Calculated properties

crystal  system  theory  remark  result
the aqueous cleavage of the Si-Si bond of Si(OSiH3)(SiH3)(OH)-SiH3 (a cluster model of silicon with oxygen) by HF  3 further explicit waters, etchant at 1 mol/L, associative path  LC-ωPBE-D3(BJ)/SMD//B3LYP-D4  this method missed its lab check; the change with temperature is unreliable  decadic logarithm of the Eyring–Polanyi rate per bond in s⁻¹ at 80 °C with etchant at 1 mol dm⁻³ -2.0
oxidation by aqueous H2O2 of the Si-Si bond at a (100)-like SiH2-Si edge site of the H-terminated Si10 cage model of silicon  explicit solvation by 3 extra waters, 1 molar etchant, oxidation in more than one elementary step  r2SCAN-D4/SMD//B3LYP-D4  this method missed its lab check; the change with temperature is unreliable; a lower path may exist  decadic logarithm of the Eyring–Polanyi rate per bond in s⁻¹ at 80 °C with etchant at 1 mol dm⁻³ -3.8
the aqueous cleavage of the Hf-O bond of Hf(OH)3-OZr(OH)3 (a cluster model of doped or mixed HfO2) by H2O2 (keeping its O-O bond)  3 further explicit waters, etchant at 1 mol/L, a path on which the metal first binds the new group  LC-ωPBE-D3(BJ)/SMD//B3LYP-D4  this method missed its lab check; the change with temperature is unreliable; the metal has fewer neighbors than in many solids, so may react far more easily than its film; the metal may hold too few waters; ωB97M-V's barriers on metals are below measured ones; forms with a further bridge, which can be much lower, were left out  decadic logarithm of the Eyring–Polanyi rate per bond in s⁻¹ at 80 °C with etchant at 1 mol dm⁻³ 4.5
breaking of the Si–H bond in SiHF2-H by aqueous OH⁻  3 extra explicit H2O, [etchant] = 1 M, associative pathway  PBE0-D3(BJ)/SMD//B3LYP-D4  this method missed its lab check; the change with temperature is unreliable; another path, with a much lower barrier, may be taken instead  decadic logarithm of the Eyring–Polanyi rate per bond in s⁻¹ at 80 °C with etchant at 1 mol dm⁻³ 2.1
aqueous-phase Si–C bond cleavage by H2O in Si(CH2SiH3)(OH)2-CH2SiH3 (SiC or SiCO cluster model)  3 additional explicit water molecules, pure water, direct pathway without an adduct  LC-ωPBE-D3(BJ)/SMD//B3LYP-D4  this method missed its lab check; the change with temperature is unreliable  log10(k_Eyring/s⁻¹) per bond at 80 °C in pure water -18.2; log10(k_Eyring/s⁻¹) per bond at 160 °C in pure water -14.2
Si–Si bond cleavage by water in the Si cluster model Si(OH)3-SiH3 in the aqueous phase  neat H₂O, associative path, 6 added explicit H₂O  LC-ωPBE-D3(BJ)/SMD//B3LYP-D4  this method missed its lab check; the change with temperature is unreliable  log10(k_Eyring/s⁻¹) per bond at 80 °C in pure water -3.5; log10(k_Eyring/s⁻¹) per bond at 160 °C in pure water -2.2
Si–Si bond cleavage by aqueous HF2⁻ at the (111)-like SiF-Si corner site of the H-terminated Si10 cage cluster  3 extra explicit H2O, [etchant] = 1 M, associative pathway  LC-ωPBE-D3(BJ)/SMD//B3LYP-D4  this method missed its lab check; the change with temperature is unreliable  decadic logarithm of the Eyring–Polanyi rate per bond in s⁻¹ at 80 °C with etchant at 1 mol dm⁻³ -4.1
acidic Si–O hydrolysis (cluster: SiF3-OSi(OH)3, model for: SiO2, etchant: aq. H3O⁺)  3 extra explicit H2O, [etchant] = 1 M, associative pathway  r2SCAN-D4/SMD//B3LYP-D4  this method missed its lab check; the change with temperature is unreliable; probably too high, as the hydronium must stay beside the bond  decadic logarithm of the Eyring–Polanyi rate per bond in s⁻¹ at 80 °C with etchant at 1 mol dm⁻³ 1.7; decadic logarithm of the Eyring–Polanyi rate per bond in s⁻¹ at 160 °C with etchant at 1 mol dm⁻³ 1.8
Si–Ge bond cleavage by aqueous HF2⁻ in Si(OSiH3)2(GeH3)-GeH3 (a cluster model of SiGe beneath its native oxide)  3 extra explicit H2O, [etchant] = 1 M, associative pathway  r2SCAN-D4/SMD//B3LYP-D4  this method missed its lab check; the change with temperature is unreliable; ωB97M-V's barriers for Ge and SiGe are far above those from measured etch rates  decadic logarithm of the Eyring–Polanyi rate per bond in s⁻¹ at 80 °C with etchant at 1 mol dm⁻³ 4.9
the aqueous cleavage of the Al-Sb bond of Al(OH)2(H2O)-SbH2 (a cluster model of AlSb) by HF  3 further explicit waters, etchant at 1 mol/L, a path on which the metal first binds the new group  ωB97M-V/C-PCM//B3LYP-D4  this method missed its lab check; the change with temperature is unreliable; the metal has fewer neighbors than in many solids, so may react far more easily than its film; the metal may hold too few waters; ωB97M-V's barriers on metals are below measured ones  decadic logarithm of the Eyring–Polanyi rate per bond in s⁻¹ at 80 °C with etchant at 1 mol dm⁻³ 6.6
aqueous cleavage of the In-O bond of [In(OH)3-OSi(OH)3]⁻ (a cluster model of a silicate of In) by water  +3 explicit H2O, pure H2O, hydrolysis  ωB97M-V/C-PCM//B3LYP-D4  this method missed its lab check; the change with temperature is unreliable; the metal has fewer neighbors than in many solids, so may react far more easily than its film; the metal may hold too few waters; ωB97M-V's barriers on metals are below measured ones; forms with a further bridge, which can be much lower, were left out  log10(k_Eyring/s⁻¹) per bond at 80 °C in pure water 9.6; log10(k_Eyring/s⁻¹) per bond at 160 °C in pure water 8.4
reaction of the SiO2 model cluster Si(OH)3-OSiH3 with HF2⁻ and NH4⁺ in water that breaks the Si–O bond  microsolvated by 3 additional H2O, c(preassociated etchant) = 1 mol/L, associative path  LC-ωPBE-D3(BJ)/SMD//B3LYP-D4  this method missed its lab check; the change with temperature is unreliable  log₁₀(k_TST/s⁻¹) per bond (80 °C, [preassociated etchant] = 1 M) 3.2
Si–N bond-breaking step in wet etching of silicon nitride by aqueous HF2⁻ (Si(NH2)-NH at one corner of a Si4(NH)6 cage cluster, H at the others)  3 extra explicit H2O, [etchant] = 1 M, associative pathway  LC-ωPBE-D3(BJ)/SMD//B3LYP-D4  this method missed its lab check; the change with temperature is unreliable; ωB97M-V's Si-N barriers are far below those from measured etch rates  decadic logarithm of the Eyring–Polanyi rate per bond in s⁻¹ at 80 °C with etchant at 1 mol dm⁻³ 5.7
the aqueous cleavage of the Si-Si bond of SiH2(OH)-SiH2F (a cluster model of silicon) by OH⁻  3 further explicit waters, etchant at 1 mol/L, associative path  LC-ωPBE-D3(BJ)/SMD//B3LYP-D4  this method missed its lab check; the change with temperature is unreliable  decadic logarithm of the Eyring–Polanyi rate per bond in s⁻¹ at 80 °C with etchant at 1 mol dm⁻³ 5.7
aqueous oxidation of the Si-Si bond of SiF-Si across the dimer of a nine-atom cage cut from Si(100) and capped with H (a cluster model of silicon) by peracetic acid  explicit solvation by 3 extra waters, 1 molar etchant, oxidation in more than one elementary step  LC-ωPBE-D3(BJ)/SMD//B3LYP-D4  this method missed its lab check; the change with temperature is unreliable  decadic logarithm of the Eyring–Polanyi rate per bond in s⁻¹ at 80 °C with etchant at 1 mol dm⁻³ -1.2
aqueous cleavage of the P-O bond of [P(O)(OH)2-OP(O)2(OH)]⁻ by water  3 additional explicit water molecules, pure water, direct pathway without an adduct  LC-ωPBE-D3(BJ)/SMD//B3LYP-D4  this method missed its lab check; the change with temperature is unreliable  log10(k_Eyring/s⁻¹) per bond at 80 °C in pure water -6.1; log10(k_Eyring/s⁻¹) per bond at 160 °C in pure water -2.9
HF2⁻-induced splitting of Si(OH)2F-OSiH3 (SiO2 model cluster) at its Si–O bond under aqueous conditions  3 extra explicit H2O, [etchant] = 1 M, associative pathway  LC-ωPBE-D3(BJ)/SMD//B3LYP-D4  this method missed its lab check; the change with temperature is unreliable  decadic logarithm of the Eyring–Polanyi rate per bond in s⁻¹ at 80 °C with etchant at 1 mol dm⁻³ 4.4
cleavage of the Ge–Si bond by HF in water for the Ge(OH)3-SiH3 cluster model of SiGe  3 extra explicit H2O, [etchant] = 1 M, associative pathway  ωB97M-V/C-PCM//B3LYP-D4  this method missed its lab check; the change with temperature is unreliable; ωB97M-V's barriers for Ge and SiGe are far above those from measured etch rates  decadic logarithm of the Eyring–Polanyi rate per bond in s⁻¹ at 80 °C with etchant at 1 mol dm⁻³ -15.7
aqueous-phase H2O2/HF oxidation of the Si–Si bond in a Si(SiH3)2(OH)-SiH3 cluster representing silicon  +3 explicit H2O, [preassociated etchant] = 1 M, one-step oxidation  PBE0-D3(BJ)/SMD//B3LYP-D4  this method missed its lab check; the change with temperature is unreliable  log₁₀(k_TST/s⁻¹) per bond (80 °C, [preassociated etchant] = 1 M) -2.2
cleavage of the Si-N bond in Si(NHSiH3)2F-NHSiH3 (Si3N4 cluster model) by aqueous HF in the presence of HCl  microsolvated by 3 additional H2O, c(preassociated etchant) = 1 mol/L, associative path  PBE0-D3(BJ)/SMD//B3LYP-D4  this method missed its lab check; the change with temperature is unreliable; ωB97M-V's Si-N barriers are far below those from measured etch rates  log₁₀(k_TST/s⁻¹) per bond (80 °C, [preassociated etchant] = 1 M) 6.5
the aqueous cleavage of the Si-H bond of Si-H at a corner of a ten-atom cage cut from silicon and capped with H, as on a (111) face (a cluster model of silicon) by F⁻  3 further explicit waters, etchant at 1 mol/L, associative path  LC-ωPBE-D3(BJ)/SMD//B3LYP-D4  this method missed its lab check; the change with temperature is unreliable  decadic logarithm of the Eyring–Polanyi rate per bond in s⁻¹ at 80 °C with etchant at 1 mol dm⁻³ -10.6
aqueous cleavage of the B-O bond of [B(OH)2F-OSiH3]⁻ (a cluster model of borosilicate glass) by H3PO4  dissociative mechanism, 3 additional explicit waters, etchant concentration 1 mol/L  ωB97M-V/C-PCM//B3LYP-D4  this method missed its lab check; the change with temperature is unreliable  decadic logarithm of the Eyring–Polanyi rate per bond in s⁻¹ at 80 °C with etchant at 1 mol dm⁻³ 7.4; decadic logarithm of the Eyring–Polanyi rate per bond in s⁻¹ at 160 °C with etchant at 1 mol dm⁻³ 6.6
H2PO4⁻-assisted hydrolysis of the Si–O bond in SiF3-OSi(OH)3 (SiO2 cluster model) in aqueous solution  3 extra explicit H2O, [etchant] = 1 M, associative pathway  ωB97M-V/C-PCM//B3LYP-D4  this method missed its lab check; the change with temperature is unreliable; a lower path may exist  decadic logarithm of the Eyring–Polanyi rate per bond in s⁻¹ at 80 °C with etchant at 1 mol dm⁻³ 4.6; decadic logarithm of the Eyring–Polanyi rate per bond in s⁻¹ at 160 °C with etchant at 1 mol dm⁻³ 6.3
NH2O⁻-induced Ge–Ge cleavage of Ge(GeH3)(OH)2-GeH3 in water (cluster model for Ge)  3 extra explicit H2O, [etchant] = 1 M, associative pathway  ωB97M-V/C-PCM//B3LYP-D4  this method missed its lab check; the change with temperature is unreliable; ωB97M-V's barriers for Ge and SiGe are far above those from measured etch rates  decadic logarithm of the Eyring–Polanyi rate per bond in s⁻¹ at 80 °C with etchant at 1 mol dm⁻³ 2.9